Calculated properties

| Crystal | Symmetry | Case | Method | Result |
|---|---|---|---|---|
| orthorhombic BeBaSiSe4 | No. 40 | - | r2SCAN meta-GGA | magnetization M 0.00 μB per atom |
| 1T-platinum ditelluride | - | - | Ziman's formula (on r2SCAN's electron-phonon coupling, with PBEsol's spin-orbit correction) | relative increase in electron-phonon resistivity with temperature at room temperature in r²SCAN (spin-orbit correction included, if any) 0.349 % per K |
| Ti2Nb2In | R-3m | - | r2SCAN meta-GGA | mass per unit volume 7.19 g cm⁻³; decomposition energy ΔEd (compound minus competing phases) 92 meV atom⁻¹; cohesive energy (E_coh) 4.97 eV atom⁻¹; N(EF) 1.26 per eV per atom |
| rhombohedral cesium potassium silver phosphide CsK2Ag3P2 | No. 166 | - | r2SCAN+rVV10 | magnetization M 0.00 μB per atom |
| NbSi2N4 | P63/mmc | - | r2SCAN meta-GGA | magnetization M 0.00 μB per atom |
| rhombohedral potassium indium hafnium nitride KInHf2N4 | No. 166 | temperature: 300 | Boltzmann equation in PET-MAD, on a structure that the potential relaxed and DFT didn't | average phonon thermal conductivity at room temperature from Boltzmann transport with an ML potential 11.38 W/m·K; lattice thermal conductivity (LTC) along the highest-LTC direction, MLFF-based BTE, 300 K 15.36 W/m·K; phonon thermal conductivity κph in the direction where it is lowest, from the Boltzmann equation with an ML potential at room temperature 3.41 W/m·K; max/min LTC anisotropy at room temperature (MLIP-BTE) 4.51; orientation-averaged phonon thermal conductivity at room temperature excluding phonon-isotope scattering (BTE with MLIP force constants) 11.57 W/m·K; MLIP-predicted mean relative line width of the phonon modes at room temperature from the Peierls-Boltzmann equation 1.81 % |
| Sr3PbHf4Ge4O20 | P2 | - | r2SCAN meta-GGA | bulk modulus B 112 GPa |
| tetragonal lithium gallium germanide LiGa2Ge2 | No. 122 | - | linear response in r2SCAN | λep 0.52 |
| tetragonal barium mercury aluminum oxide Ba4HgAl6O14 | No. 121 | - | r2SCAN meta-GGA | volume per atom 17.7 A^3/atom |
| rhombohedral intermetallic Zn3GaAl4 | No. 166 | - | DFT (PBEsol) | G 22 GPa; tensile modulus 60 GPa |
| Sn2Nb2O7 | Ima2 | - | a learned potential, on a structure that the potential relaxed and DFT didn't | mean atomic volume of the structure optimised with a machine-learned potential and not with DFT 13.86 A^3/atom; formation energy from a machine-learning potential on its own relaxed structure without DFT relaxation -2.307 eV atom⁻¹; ΔE_MLIP vs. competing phases (MLIP-relaxed, not DFT-relaxed) 85 meV atom⁻¹ |
| rhombohedral AgAlS2 (silver aluminum sulfide) | No. 160 | - | r2SCAN+rVV10 | formation energy from the elements -0.83 eV atom⁻¹ |
| orthorhombic titanium manganese cobalt silicide TiMn2Co6Si3 | No. 71 | - | r2SCAN meta-GGA | largest atom-resolved magnetic moment 3.20 Bohr magnetons; μ_0M_s 1.04 T; abs((N_↑ − N_↓)/(N_↑ + N_↓)) at EF 100 %; energy gain of the FM state over the most stable alternative spin configuration 133 meV per magnetic atom |
| triclinic Nb4Ti5Al2Li4O25 | No. 1 | - | HSEsol | volume per atom 11.3 A^3/atom |
| Sc7Ti4N12 | P-1 | - | r2SCAN meta-GGA | mass per unit volume 4.42 g cm⁻³; cohesive energy (E_coh) 6.52 eV atom⁻¹; N(EF) 0.134 per eV per atom |
| Li6Ni3In5GaO15 | C2/c | - | r2SCAN meta-GGA | magnetization M 0.00 μB per atom |